Computed values

With HSE06, we obtain for orthorhombic TiTa2C2 (Immm, No. 71) (in the unit cell of HfTa2C2) a lowest zone-centre optic mode frequency (negative when imaginary) of 134.2 cm⁻¹. Calculations on tetragonal MgNdPtGe2 (I-4m2, No. 119) with PET-OMat-S (machine-learned potential) yield a lowest zone-centre optic mode frequency (negative when imaginary) of 69.21 cm⁻¹. Calculations on ScGaAl2N4 (P-42m) (+1.5% biaxial strain in the (001) plane) with GGA-PBEsol yield a lowest zone-centre optic mode frequency (negative when imaginary) of 203.7 cm⁻¹, a mean phonon thermal conductivity κ_ph at a temperature of 300 K of 61.64 W/m-K, an in-plane (⊥ c) lattice thermal conductivity at room temperature of 62.35 W/m-K, a lattice thermal conductivity in the c direction at room temperature of 60.22 W/m-K and a lattice thermal conductivity (κ_xx + κ_yy + κ_zz)/3 at room temperature with one isotope per element of 63.02 W/m-K. With GGA-PBEsol, we obtain for orthorhombic Cu2SiS3 (Cmc21, No. 36) a lowest zone-centre optic mode frequency (negative when imaginary) of 67.45 cm⁻¹, a mean phonon thermal conductivity κ_ph at a temperature of 300 K of 6.991 W/m-K and a lattice thermal conductivity (κ_xx + κ_yy + κ_zz)/3 at room temperature with one isotope per element of 7.040 W/m-K. As measured, it has a thermal conductivity of 2.3 W/(m K) (high-temperature form, 300 K). Calculations on cubic MgZr3C (Pm-3m, No. 221) with GGA-PBEsol yield a lowest zone-centre optic mode frequency (negative when imaginary) of 173.4 cm⁻¹, a λ_e-ph of 0.375 and an electronic mean free path ℓ at room temperature of 5.081 nm. With r²SCAN, we obtain for beta-NbNO (+1.5% biaxial strain parallel to (010)) a lowest zone-centre optic mode frequency (negative when imaginary) of 153.2 cm⁻¹, an average high-frequency dielectric constant of 9.318 and an orientationally averaged refractive index in the long-wavelength limit of 3.053. Calculations on orthorhombic SiSe2 (silicon diselenide) (Ibam, No. 72) with GGA-PBEsol yield a lowest zone-centre optic mode frequency (negative when imaginary) of -29.41 cm⁻¹. Calculations on delafossite PdCoO2 (R-3m) (+0.75% uniaxial strain along [1-100]) with MACE-MPA-0 (machine-learned potential) yield a lowest zone-centre optic mode frequency (negative when imaginary) of 92.10 cm⁻¹. Calculations on 1T-NbSe2 (P-3m1) with HSE06+D3(BJ) yield a lowest zone-centre optic mode frequency (negative when imaginary) of 160.4 cm⁻¹. With GGA-PBEsol, we obtain for α′-Ag3In (Pm-3m, No. 221) a lowest zone-centre optic mode frequency (negative when imaginary) of 97.20 cm⁻¹. Calculations on orthorhombic V4ReMo3 (Fmmm, No. 69) with SevenNet-0 (machine-learned potential) (remark: doubtful: it relaxed to a cell whose proportions differ from the given one's by over 8%) yield a lowest zone-centre optic mode frequency (negative when imaginary) of 26.06 cm⁻¹. Calculations on cubic Ca2Ru (Fm-3m, No. 225) with r²SCAN yield a lowest zone-centre optic mode frequency (negative when imaginary) of 136.8 cm⁻¹. With PET-OMat-S (machine-learned potential), we obtain for orthorhombic NbZr3CN3 (Pmm2, No. 25) a lowest zone-centre optic mode frequency (negative when imaginary) of 116.6 cm⁻¹. With rev-vdW-DF2, we obtain for trigonal LaPtI (P-3m1, No. 164) (+2.25% biaxial strain parallel to (0001)) a lowest zone-centre optic mode frequency (negative when imaginary) of 42.16 cm⁻¹. With r²SCAN, we obtain for SrCaMg4Al2Sn2 (Amm2) a lowest zone-centre optic mode frequency (negative when imaginary) of 72.86 cm⁻¹. Calculations on AlSb (aluminum antimonide) (-3.6% biaxial strain parallel to (001)) with GGA-PBEsol yield a lowest zone-centre optic mode frequency (negative when imaginary) of 320.9 cm⁻¹, a mean phonon thermal conductivity κ_ph at a temperature of 300 K of 35.51 W/m-K, an in-plane (⊥ c) lattice thermal conductivity at room temperature of 33.73 W/m-K and a lattice thermal conductivity (κ_xx + κ_yy + κ_zz)/3 at room temperature with one isotope per element of 36.33 W/m-K. Experiment gives AlSb (F-43m) a thermal conductivity of 60 W/(m K) (298 K, undoped). Experiment gives unstrained AlSb (F-43m) a thermal conductivity of 0.57 W/(cm K) (300 K, lattice part). With PET-OMat-S (machine-learned potential), we obtain for rhombohedral LaNiCu2 (R3m, No. 160) a lowest zone-centre optic mode frequency (negative when imaginary) of 72.73 cm⁻¹. Calculations on YInSc2Ga2N6 (Cm) with r²SCAN yield a lowest zone-centre optic mode frequency (negative when imaginary) of 81.53 cm⁻¹, an average high-frequency dielectric constant of 7.474 and an orientationally averaged refractive index in the long-wavelength limit of 2.734. With PET-MAD-S 1.6 (machine-learned potential), we obtain for FeB-type HfSi (Pnma) a lowest zone-centre optic mode frequency (negative when imaginary) of 107.2 cm⁻¹. With GGA-PBEsol, we obtain for hexagonal Hf2ScN (P63/mmc, No. 194) a lowest zone-centre optic mode frequency (negative when imaginary) of 37.24 cm⁻¹. With r2SCAN+D3(BJ), we obtain for hexagonal AuCN (gold(I) cyanide) (P6mm, No. 183) a lowest zone-centre optic mode frequency (negative when imaginary) of 228.1 cm⁻¹. With HSE06, we obtain for Mn2PtGe (P4/mmm) (-1.2% uniaxial strain along [100]) a lowest zone-centre optic mode frequency (negative when imaginary) of 86.08 cm⁻¹. Calculations on rhombohedral AuLaO2 (R-3m, No. 166) with WC yield a lowest zone-centre optic mode frequency (negative when imaginary) of 82.59 cm⁻¹. Calculations on rhombohedral BiAlO3 (R3c, No. 161) with GGA-PBEsol yield a lowest zone-centre optic mode frequency (negative when imaginary) of 81.43 cm⁻¹, a mean phonon thermal conductivity κ_ph at a temperature of 300 K of 4.929 W/m-K, an in-plane (⊥ c) lattice thermal conductivity at room temperature of 4.853 W/m-K, a lattice thermal conductivity in the c direction at room temperature of 5.081 W/m-K and a lattice thermal conductivity (κ_xx + κ_yy + κ_zz)/3 at room temperature with one isotope per element of 4.929 W/m-K.